Crystal; System; Method; Remark; log10 of the rate of passing over the activation barrier in s⁻¹ per available site, gas reactant at 1 Torr, 25 °C; log10 of the rate of passing over the activation barrier in s⁻¹ per available site, gas reactant at 1 Torr, 250 °C; log10 of the rate of passing over the activation barrier in s⁻¹ per available site, gas reactant at 1 Torr, 600 °C
mono-F-terminated Si(100)-(2×1) (one F bonded to each dimer atom); etch step (*Si)2(*SiF)Si• + HBr(g) → (*Si)2(*SiF)SiBr + H(g) (the dangling bond taking Br from HBr), 1.18 nm² supercell; transition-state theory on RPBE//r2SCAN+rVV10; "r2SCAN+rVV10 missed its lab check on barriers; semilocal DFT tends to lower or remove radicals' barriers"; -7.2; -2.4; 0.4